A (001) film of Ga2Zn2Au5 (around 10 Å in thickness, indices relative to the ordered structure's axes) was studied in hybrid DFT (HSE06), where its theoretical bandgap energy equals 0.0 eV.
Ni3Co5B4 [Amm2] was studied in DFT (r2SCAN), where its theoretical bandgap energy equals 0.0 eV.
A sheet of Te2As2S [R-3m] (number of layers: 3) was studied in HSE06+D3, where its theoretical bandgap energy equals 1.2 eV.
PdK2F4 [C2/m] was studied in DFT (PBEsol), where its theoretical bandgap energy equals 2.0 eV.
Co2Ir [C2/m] was studied in DFT (PBEsol), where its theoretical bandgap energy equals 0.0 eV.
The (11-20) surface of Zn2Ag2CaBa [P-3m1] (d_slab = 7.0 Å) was studied in HSEsol+SOC, where its theoretical bandgap energy equals 0.0 eV.
Within hybrid DFT (HSE06), SnZnPSb [Cc] is found to have a theoretical bandgap energy of 0.9 eV.
Within HISS+SOC, the (11-20) surface of Zn5S2SeTe2 [R3m] (d_slab = 6.0 Å) is found to have a theoretical bandgap energy of 3.2 eV.
Within HSE12s, the (100) surface of RuTa4 [I4/m] (d_slab = 10.8 Å) is found to have a theoretical bandgap energy of 0.0 eV.
The (100) surface of baddeleyite-type HfO2 (d_slab = 5.0 Å) was studied in DFT (r2SCAN), where its theoretical bandgap energy equals 4.2 eV. In the lab, bulk HfO2 (monoclinic, P21/c) shows a band gap of 6.0 eV (approximate).
TiZr3Se8 [R-3m] was studied in HSE06+D3, where its theoretical bandgap energy equals 0.6 eV.
Within DFT (PBEsol), Bi4Ag4PbCa3 [Cm] is found to have a theoretical bandgap energy of 0.0 eV.